Calculated properties

With transition-state theory on rev-vdW-DF2//r2SCAN+rVV10, we obtain for the reaction GeCl2(g) + Cl* → GeCl3* (insertion in a surface bond) at a surface Si atom on chlorine-passivated silicon (111) surface (computational cell spanning 1.15 nm^2) (remark: not checked against measurements) a log10 of the rate of crossing the barrier in s⁻¹ (from the gas at 1 Torr, per free site, 400 °C) of -8.5, a log10 of the rate of crossing the barrier in s⁻¹ (from the gas at 1 Torr, per free site, 600 °C) of -6.4, a log10 of the rate of crossing the barrier in s⁻¹ (from the gas at 1 Torr, per free site, 800 °C) of -5.0, a log10 of the rate of crossing the barrier in s⁻¹ (from the gas at 1 Torr, per free site, 1000 °C) of -4.0, a log10 of the rate constant of crossing the barrier in s⁻¹ (from the adsorbed state, 400 °C) of 0.4 and a log10 of the rate constant of crossing the barrier in s⁻¹ (from the adsorbed state, 600 °C) of 2.8.

With PBE0-D3(BJ)//ωB97X-D3(BJ), we obtain for the gas-phase dissociative ionization e⁻ + MoCp2Me2 → MoCp2Me + CH3⁺ + 2 e⁻ (remark: not checked against measurements) a thermochemical threshold energy at 0 K of 11.78 eV.

With r2SCAN-D4//ωB97X-D3(BJ), we obtain for gaseous PtMe2(cod) (name: (1,5-cyclooctadiene)dimethylplatinum) (remark: not checked against measurements) a vertical ionization energy of 7.63 eV and an adiabatic ionization energy of 7.43 eV.

Calculations on the conversion of H2O2 and GeCl3(OGeH3) to GeCl3(OOH) and GeH3(OH) in an aqueous medium (1 M undissociated species in pure water, implicit solvent only) with ωB97M-V/C-PCM//B3LYP-D4 (remark: checked against only a few measurements) yield a Gibbs energy of reaction at 25 °C of 28.5 kJ/mol.

Calculations on Ba replacing Ge (Ba_Ge) in α-GeTe (μi = μi(pure element) for every species) with r2SCAN+rVV10 with HSE06 band edges (remark: not checked against measurements) yield a formation energy with Fermi level in mid gap of -2.84 eV and a most stable charge with Fermi level in mid gap of 0.00 e.

With r2SCAN ΔSCF on r2SCAN+rVV10 geometries, we obtain for an F atom (bonded to 2 W of the surface; one of 2 alike) of reacted hexafluorobutadiene (split into 3 × F (on W) and C4F3 (on W)) on bare W(110) surface (at a coverage of 0.88/nm²) (remark: not checked against measurements; other products may be lower) a core-level F 1s binding-energy shift (relative to F bonded to C in gaseous C4F6, 1.31 Å from its heavy neighbour, after adding the adsorbate-free surface's work function) of -5.71 eV, an initial-state part of the F 1s shift (relative to F bonded to C in gaseous C4F6, 1.31 Å from its heavy neighbour, after adding the adsorbate-free surface's work function) of -1.75 eV and a final-state (screening) part of the F 1s shift (relative to F bonded to C in gaseous C4F6, 1.31 Å from its heavy neighbour, after adding the adsorbate-free surface's work function) of -3.96 eV.

Calculations on SiHMe3 adsorbed on bare TiN(111), ending in Ti (molecularly adsorbed at 1.08 per nm²) with r2SCAN+rVV10 (remark: the slab's magnetism is unchecked; the slab's magnetism is probably much exaggerated; at best metastable, as a reacted form is lower in r2SCAN+rVV10) yield a deformation energy of the surface of 0.01 eV, a deformation energy of the adsorbate of 0.25 eV, an interaction energy of the deformed adsorbate and surface of -1.28 eV and a nonlocal dispersion term of the adsorption energy of -0.43 eV.

Calculations on the reaction SiH3CH3* → CH3* + SiH3* on Si-terminated IrSi(011) (axes b < a < c) precovered with 3.2 (Cp) per nm² (periodic surface cell of 1.57 square nanometres) with optB88-vdW//rev-vdW-DF2 (remark: the same calculation in rev-vdW-DF2 missed its lab check on clean surfaces' barriers; only an estimate, as no saddle converged) yield an activation barrier from the adsorbed reactant of 2.27 eV, a reverse activation barrier from the separately adsorbed products of 3.47 eV and an energy of the transition state relative to the gas-phase reactant of 1.85 eV.